Within LDA, ordered K0.5Na0.5AlGe in P4mm (at 4 GPa) is found to have a theoretical VBM–CBM gap of 0.00 eV.
ordered Sn0.5Ge0.5Se0.25S0.25Te0.5 in Pm (at 2 GPa) was studied in HSE06, where its volume per atom equals 25.8 Å3/atom.
Within PBEsol, In4Al3P6As in R3m is found to have a volume per atom of 23.6 Å3/atom.
ordered Zr0.5Ti0.5GeO4 in I-4 was studied in HSE06 (remark: doubtful), where its hole effective mass (harmonic mean over directions) equals 1.232 m_0.
TiW2O8 in P-3m1 was studied in r2SCAN+D3(BJ), where its hole effective mass (harmonic mean over directions) equals 3.449 m_0.
Within LDA, BaSrLaTaO6 in Cm (remark: doubtful: it includes the strain energy of another functional's geometry) is found to have a formation enthalpy of -3.41 eV per atom.
Within PBEsol, YPd2Bi in P4/mmm (P4/mmm ordering, 33% unlike pairs) is found to have an energy relative to the Fm-3m ordering of 101.1 meV atom⁻¹.
Within HSE06, Fe3CoPdMn in P3m1 is found to have a near-Fermi-level density of states (DOS, window half-width ≈ 0.2 eV) of 0.564 states/eV per atom, a spin polarization ratio near the Fermi energy of -56.83 % and a maximum spin magnetic moment on a single atom of 4.128 μ_B.
Within r2SCAN, AgCd2GaTe4 in Pm is found to have a density ρ of 5.683 g/cm3, an average distance from each atom to its closest neighbor of 2.696 Å, an a of 7.459 Å, a unit-cell edge length b of 4.515 Å, a lattice parameter c of 7.921 Å and an angle β between the conventional lattice vectors a and c of 90.36 °.
Ti3Co5Al4 in Pmm2 (+4.5% equibiaxial strain in (010)) was studied in PBEsol, where its near-Fermi-level density of states (DOS, window half-width ≈ 0.4 eV) equals 0.746 states/eV per atom, its spin polarization ratio near the Fermi energy equals -2.84 %, its maximum spin magnetic moment on a single atom equals 0.206 μ_B, its total energy per atom referenced to zero strain equals 35.13 meV atom⁻¹ and its average in-plane stress (σxx + σyy)/2 (tensile > 0) equals 8.467 GPa.
Within HSE06, Zr3NbTa6Si8 in P1 (remark: doubtful: it includes the strain energy of another functional's geometry) is found to have a formation enthalpy of -0.85 eV per atom.
Sr3Ir in P6322 was studied in PBEsol, where its softest optical mode frequency at q = 0 (negative if unstable) equals 52.94 1/cm.
YPt2Sn in P63/mmc (-1.5% uniaxial strain along [1-100]) was studied in r2SCAN, where its theoretical VBM–CBM gap equals 0.00 eV.
MgC2 in P42/mnm (+1.5% equibiaxial strain in (110)) was studied in evGW@r2SCAN, where its theoretical VBM–CBM gap equals 5.34 eV.
Within r2SCAN+D3(BJ), SbNSe in P21/c (+2% equibiaxial strain in (001)) is found to have a theoretical min. direct gap of 1.440 eV.
Pd7Al3 in C2/m (-2.4% biaxial strain in the (010) plane) was studied in vdW-DF-cx, where its near-Fermi-level density of states (DOS, window half-width ≈ 0.2 eV) equals 0.300 states/eV per atom.